compound; symmetry; theory; remark; highest Γ-point phonon frequency [1/cm]
monoclinic ZrScLaBaO₆; P2₁/m; DFT (LDA); without LO-TO splitting; 755